Simulation summary

| Crystal | Symmetry | Case | Functional | Remark | Calculated bandgap energy [eV] |
|---|---|---|---|---|---|
| Ag₈Ni | I4/mmm | +3% biaxial strain in the (001) plane, other dimensions held | MVS | - | 0.0 |
| RuCoNiCu₂Al₅ | Amm2 | -3.6% uniaxial strain along [001], other dimensions held | DFT-HSE06 | - | 0.0 |
| TiIn₂AlO₆ | R3 | +1% biaxial strain in the (0001) plane | DFT (LDA) | - | 0.0 |
| BaSrScRuO6 | F-43m | - | r2SCAN+rVV10 | not the ground state | 0.6 |
| CsAlS₂ | C2/c | -2.25% uniaxial strain along [010], other dimensions held | evGW0@r2SCAN | - | 5.7 |
| Li₂MgBeN₂ | R3m | - | PBEsol+SOC | - | 2.3 |
| ordered Hf₀.₂₅Ti₀.₇₅O₂ | C2/m | - | DFT-PBEsol | - | 1.9 |
| Mn4NO | I41md | - | optB86b-vdW | not the ground state | 0.0 |